{"formula": "Ca4Nb2O9", "sg": "P21/c", "case": "neutral O vacancy, site 4e at 0.05 0.7 0.75, O-rich", "xc": "r2SCAN meta-GGA", "formation energy E_f [eV]": 6.48}
{"formula": "monoclinic Li4Ca2MgSi2N6", "sg": "#12", "case": "copper substituting for magnesium", "xc": "r2SCAN with HSE06 band edges", "trap level E_t − E_v (+/0) [eV]": 1.19, "trap depth E_c − E_t (+/0) [eV]": 3.40, "trap level E_t − E_v (0/-) [eV]": 2.49, "trap depth E_c − E_t (0/-) [eV]": 2.10}
{"formula": "alpha-quartz SiO2", "sg": "P3221", "case": "As on Si's site next to N on O's site", "xc": "HSE06 hybrid DFT", "remark": "the host may rearrange around As_Si–N_O(-2)", "trap level E_t − E_v (0/2-) [eV]": 5.99, "trap depth E_c − E_t (0/2-) [eV]": 1.80}
{"formula": "tetragonal Cu3Ga3SiSe8", "sg": "#81", "case": "hydrogen interstitial, defect formation energy minimized over growth conditions", "xc": "r2SCAN with HSE06 band edges", "charge-state +1 formation energy (E_F at the VB maximum) [eV]": 0.79, "charge-state -1 formation energy (E_F at the VB maximum) [eV]": 3.04}
{"formula": "Si1.875Fe1.125N4", "sg": "P63/m", "case": "random alloy", "xc": "r2SCAN meta-GGA", "average silicon–nitrogen nearest-neighbour (NN) separation [angstrom]": 1.74, "average iron–nitrogen nearest-neighbour (NN) separation [angstrom]": 1.85}
{"formula": "TbMgCo4", "sg": "F-43m", "case": "(100) surface, ending in Mg over 2 Co", "xc": "r2SCAN meta-GGA", "electron work function [eV]": 3.77}
{"formula": "rhombohedral lanthanum aluminium oxide", "case": "diffusion of interstitial cobalt, neutral, unpaired electrons: 1", "xc": "r2SCAN meta-GGA", "ΔE_m for 3D migration [eV]": 1.40}
{"formula": "pentlandite-type Co8PdS8", "xc": "r2SCAN meta-GGA", "magnetic moment [μB/atom]": 0.00}
{"formula": "cryolite-type sodium hexafluoroscandate", "case": "hydrogen interstitial, defect formation energy minimized over growth conditions", "xc": "r2SCAN with HSE06 band edges", "charge-state +1 formation energy (E_F at the VB maximum) [eV]": -3.87, "charge-state 0 formation energy (E_F at the VB maximum) [eV]": 3.41, "charge-state -1 formation energy (E_F at the VB maximum) [eV]": 8.91}
{"formula": "monoclinic CaS3O10", "sg": "#14", "case": "carbon substituting for oxygen, 4e site (0.18, 0.65, 0.35)", "xc": "HSE06 hybrid DFT", "trap level E_t − E_v (2+/+) [eV]": 1.17, "trap depth E_c − E_t (2+/+) [eV]": 6.11, "trap level E_t − E_v (+/0) [eV]": 2.65, "trap depth E_c − E_t (+/0) [eV]": 4.63}
{"formula": "orthorhombic Ba3Al2F12", "sg": "#58", "case": "sulfur substituting for fluorine, 4g site at (0.04, 0.86, 0)", "xc": "r2SCAN with HSE06 band edges", "remark": "further charges may be stable", "300 K emission peak width (FWHM) for capture of a VBM hole by the -1 charge state [eV]": 0.65}
{"formula": "high-pressure monoclinic niobium trisulphide", "xc": "r2SCAN+rVV10", "nearest-neighbour S–S distance [angstrom]": 2.06, "minimum Nb–S interatomic distance [angstrom]": 2.47}
{"formula": "hexagonal Sr3GaN3", "sg": "#176", "case": "nitrogen on the gallium site", "xc": "r2SCAN with HSE06 band edges", "trap level E_t − E_v (2+/0) [eV]": 1.22, "trap depth E_c − E_t (2+/0) [eV]": 0.21}
{"formula": "natrotantite (Na2Ta4O11)", "case": "vacancy on the tantalum sublattice, Wyckoff site 6b, x = 0, y = 0, z = 0, growth conditions minimizing the defect formation energy", "xc": "r2SCAN with HSE06 band edges", "formation energy with the Fermi level at midgap [eV]": 5.21}
{"formula": "trigonal Na3InCl6(10-10) surface", "sg": "#163", "case": "top layer a half-occupied layer of Na, then 2 Cl, from the bulk band edges", "xc": "HSE06 hybrid DFT", "ionization energy [eV]": 8.01}
{"formula": "Ni0.125Mg0.875MoO4", "sg": "#13", "case": "random alloy", "xc": "HSE06 hybrid DFT", "computed E_g [eV]": 3.75}